Compound & System & Functional & Remark & Result \\
\hline
an α-In2Se3-type monolayer of Al2S2Se (S-Al-Se-Al-S from the bottom) & in a form with sixfold metals and the middle anion off-centre, on the polar form's lattice & r2SCAN+rVV10 & not checked against measurements & energy measured from that of the polar configuration 47.21 meV per 5-atom cell \\
monolayer In$_2$S$_2$Se in the α-In$_2$Se$_3$ structure with atomic sequence S–In–S–In–Se from bottom to top & reversed form (fourfold metal above) on the polar form's lattice, polar form being the one with its fourfold metal below & DFT (LDA) & not checked against measurements & energy measured from that of the polar configuration -1.10 meV per 5-atom cell; electrostatic potential jump across the slab, top minus bottom vacuum 1.652 V \\
α-In$_2$Se$_3$-type Al$_2$Se$_2$Te monolayer ordered Se-Al-Te-Al-Se upward & in a form with sixfold metals and the middle anion off-centre, on the polar form's lattice & DFT (LDA) & not checked against measurements; the gap closes away from the polar form, so it's sensitive to the k-mesh & energy measured from that of the polar configuration -97.63 meV per 5-atom cell \\
single layer of Al$_2$Se$_3$ adopting an α-In$_2$Se$_3$-type lattice & in a form with sixfold metals and the middle anion off-centre, on its own relaxed lattice & DFT (PBEsol) & not checked against measurements & energy measured from that of the polar configuration -8.57 meV per 5-atom cell \\
an α-In2Se3-type monolayer of Ga2S3 & at -2% biaxial strain, in a form with sixfold metals and the middle anion off-centre, on the polar form's lattice & DFT (PBEsol) & not checked against measurements & energy measured from that of the polar configuration 99.86 meV per 5-atom cell \\
monolayer In$_2$Se$_2$Te in the α-In$_2$Se$_3$ structure with atomic sequence Se–In–Se–In–Te from bottom to top & ref. polar phase with the 4-coordinated metal on the bottom, AbCaB stacking with both metals 6-coordinated and the central anion centred, polar-phase lattice constant & DFT (PBEsol) & not checked against measurements; rough, as the gap is nearly or fully closed; the gap closes away from the polar form, so it's sensitive to the k-mesh & energy measured from that of the polar configuration 153.15 meV per 5-atom cell \\
single-layer α-In$_2$Se$_3$-structured Ga$_2$SeTe$_2$ with atomic planes Se/Ga/Te/Ga/Te from the bottom up & reversed form (fourfold metal above) on the polar form's lattice, polar form being the one with its fourfold metal below & r2SCAN+rVV10 & not checked against measurements; the gap closes away from the polar form, so it's sensitive to the k-mesh; the polar form is unstable & energy measured from that of the polar configuration 29.70 meV per 5-atom cell \\
α-In$_2$Se$_3$-type monolayer of GaInSeTe$_2$ with Te-Ga-Se-In-Te stacking from the bottom & opposite-polarity state, independently optimized lattice, zero at the polar form with the fourfold cation beneath & DFT (r2SCAN) & not checked against measurements; the gap closes away from the polar form, so it's sensitive to the k-mesh & energy measured from that of the polar configuration 550.36 meV per 5-atom cell \\